1. rubidium tetracyanoborate [I4$_{1}$/a]: r2SCAN n(Rb 4p) per atom summed over filled states 6.0, Rb 4p-band center vs. VBM (occupied states) -6.68 eV, n(B 2p) per atom summed over filled states 2.3, B 2p-band center vs. VBM (occupied states) -4.54 eV, n(C 2p) per atom summed over filled states 2.5, C 2p-band center vs. VBM (occupied states) -1.83 eV
2. CuCr$_{4}$GeS$_{8}$ [F$\bar{4}$3m]: r2SCAN n(Cu 3d) per atom summed over filled states 9.7, copper 3d band centre (filled states only, Fermi level at zero) -2.45 eV, n(Cr 3d) per atom summed over filled states 4.7, chromium 3d band centre (filled states only, Fermi level at zero) -3.18 eV, n(Ge 4s) per atom summed over filled states 1.6, germanium 4s band centre (filled states only, Fermi level at zero) -9.09 eV
3. EuRu4P12 [Im-3]: r2SCAN n(Eu 5d) per atom summed over filled states 1.9, n(Eu 4f) per atom summed over filled states 6.8, europium 4f band centre (filled states only, Fermi level at zero) -0.43 eV, n(Ru 4d) per atom summed over filled states 7.4, ruthenium 4d band centre (filled states only, Fermi level at zero) -2.13 eV, n(P 3p) per atom summed over filled states 3.3
4. VW$_{3}$Cr$_{2}$ [P4/mmm]: r2SCAN n(V 3d) per atom summed over filled states 3.9, vanadium 3d band centre (filled states only, Fermi level at zero) -1.96 eV, n(W 5d) per atom summed over filled states 4.9, tungsten 5d band centre (filled states only, Fermi level at zero) -2.84 eV, n(Cr 3d) per atom summed over filled states 5.2, chromium 3d band centre (filled states only, Fermi level at zero) -2.26 eV
5. Ca$_{2}$GaBiP [P2$_{1}$/m]: r2SCAN+rVV10 n(Ga 4s) per atom summed over filled states 1.3, gallium 4s band centre (filled states only, Fermi level at zero) -6.84 eV, n(Ga 4p) per atom summed over filled states 2.4, n(Bi 6s) per atom summed over filled states 1.7, bismuth 6s band centre (filled states only, Fermi level at zero) -11.03 eV, n(Bi 6p) per atom summed over filled states 4.0
6. Mg4CdS5 [I-4m2]: r2SCAN n(Cd 4d) per atom summed over filled states 10, Cd 4d-band center vs. VBM (occupied states) -7.06 eV, n(S 3p) per atom summed over filled states 5.4, S 3p-band center vs. VBM (occupied states) -1.55 eV
7. SmAuBi$_{2}$ [P4/nmm]: r2SCAN+rVV10 n(Sm 5d) per atom summed over filled states 2.3, samarium 5d band centre (filled states only, Fermi level at zero) -2.66 eV, n(Au 5d) per atom summed over filled states 9.7, gold 5d band centre (filled states only, Fermi level at zero) -4.80 eV, n(Bi 6s) per atom summed over filled states 1.8, bismuth 6s band centre (filled states only, Fermi level at zero) -11.15 eV
8. CuAu$_{5}$Bi [P4/mmm]: r2SCAN n(Bi 6p) per atom summed over filled states 3.2, bismuth 6p band centre (filled states only, Fermi level at zero) -3.28 eV
9. VAu$_{8}$ [I4/mmm]: r2SCAN n(V 3d) per atom summed over filled states 3.8, vanadium 3d band centre (filled states only, Fermi level at zero) -1.40 eV, n(Au 5d) per atom summed over filled states 9.7, gold 5d band centre (filled states only, Fermi level at zero) -4.40 eV
10. Cs6CrAs4 [P63mc]: r2SCAN+rVV10 n(As 4p) per atom summed over filled states 4.3, As 4p-band center vs. VBM (occupied states) -1.61 eV
11. Pb2CdCl6 [Pnnm]: r2SCAN+rVV10 n(Pb 6s) per atom summed over filled states 2.0, Pb 6s-band center vs. VBM (occupied states) -5.99 eV, n(Pb 6p) per atom summed over filled states 1.2, n(Cd 4d) per atom summed over filled states 10, Cd 4d-band center vs. VBM (occupied states) -7.15 eV, n(Cl 3p) per atom summed over filled states 5.5
12. Ta$_{5}$Ga$_{2}$Ge [I4/mcm]: r2SCAN n(Ta 5d) per atom summed over filled states 4.0, tantalum 5d band centre (filled states only, Fermi level at zero) -2.31 eV, n(Ga 4s) per atom summed over filled states 1.1, gallium 4s band centre (filled states only, Fermi level at zero) -7.41 eV, n(Ga 4p) per atom summed over filled states 2.5, gallium 4p band centre (filled states only, Fermi level at zero) -3.14 eV
13. BiRhTiO$_{6}$ [P312]: r2SCAN n(Ti 3d) per atom summed over filled states 1.9, titanium 3d band centre (filled states only, Fermi level at zero) -4.23 eV, n(O 2p) per atom summed over filled states 4.9, oxygen 2p band centre (filled states only, Fermi level at zero) -3.61 eV
14. Y3Ru2Ga4 [C2/m]: r2SCAN n(Ga 4p) per atom summed over filled states 2.2, gallium 4p band centre (filled states only, Fermi level at zero) -2.70 eV
15. Ti$_{6}$RhTe$_{2}$ [P$\bar{6}$2m]: r2SCAN n(Te 5p) per atom summed over filled states 4.3, tellurium 5p band centre (filled states only, Fermi level at zero) -5.31 eV
16. Cs4ZnBi2 [C2221]: r2SCAN+rVV10 n(Cs 5p) per atom summed over filled states 6.0, Cs 5p-band center vs. VBM (occupied states) -9.90 eV, n(Zn 3d) per atom summed over filled states 10, Zn 3d-band center vs. VBM (occupied states) -7.03 eV, n(Bi 6s) per atom summed over filled states 1.8, Bi 6s-band center vs. VBM (occupied states) -9.84 eV
17. K2AuPuO6 [I4/mmm]: r2SCAN+U n(Pu 5f) per atom summed over filled states 4.8, Pu 5f-band center vs. VBM (occupied states) -2.52 eV, n(O 2p) per atom summed over filled states 4.6, O 2p-band center vs. VBM (occupied states) -2.77 eV
18. K$_{2}$Pt(IO$_{3}$)$_{6}$ [R$\bar{3}$]: r2SCAN n(O 2p) per atom summed over filled states 4.9, O 2p-band center vs. VBM (occupied states) -2.62 eV
19. W2N3 [P63/mmc]: r2SCAN+rVV10 n(W 5d) per atom summed over filled states 3.9, tungsten 5d band centre (filled states only, Fermi level at zero) -4.44 eV, n(N 2p) per atom summed over filled states 3.9, nitrogen 2p band centre (filled states only, Fermi level at zero) -4.57 eV
20. NiSbP [P2$_{1}$3]: r2SCAN n(Ni 3d) per atom summed over filled states 8.8, nickel 3d band centre (filled states only, Fermi level at zero) -2.63 eV, n(Sb 5s) per atom summed over filled states 1.7, antimony 5s band centre (filled states only, Fermi level at zero) -9.31 eV, n(Sb 5p) per atom summed over filled states 3.1, antimony 5p band centre (filled states only, Fermi level at zero) -3.74 eV
21. ZrRh$_{4}$Sn$_{6}$ [I$\bar{4}$2m]: r2SCAN n(Zr 4d) per atom summed over filled states 2.8, zirconium 4d band centre (filled states only, Fermi level at zero) -2.38 eV, n(Rh 4d) per atom summed over filled states 8.5, rhodium 4d band centre (filled states only, Fermi level at zero) -3.12 eV, n(Sn 5s) per atom summed over filled states 1.4, tin 5s band centre (filled states only, Fermi level at zero) -8.07 eV
22. C$_{19}$H$_{24}$N$_{4}$O$_{3}$ [P1]: r2SCAN+rVV10 n(N 2p) per atom summed over filled states 3.7, N 2p-band center vs. VBM (occupied states) -4.08 eV
23. Zr5Se8 [Cm]: r2SCAN+rVV10 n(Zr 4d) per atom summed over filled states 2.9, n(Se 4p) per atom summed over filled states 4.5, selenium 4p band centre (filled states only, Fermi level at zero) -3.79 eV
24. Zr4AuInN2 [P-6m2, #187]: r2SCAN n(Zr 4d) per atom summed over filled states 2.8, zirconium 4d band centre (filled states only, Fermi level at zero) -2.70 eV, n(Au 5d) per atom summed over filled states 9.5, gold 5d band centre (filled states only, Fermi level at zero) -4.60 eV, n(In 5s) per atom summed over filled states 1.2, indium 5s band centre (filled states only, Fermi level at zero) -5.54 eV